Computed values

SrSnAs2 (C2/c, No. 15)
functional: r²SCANh
net spin moment: 0.00 μ_B/atom

B2AsP (I-42d, No. 122)
functional: r²SCAN
net spin moment: 0.00 μ_B/atom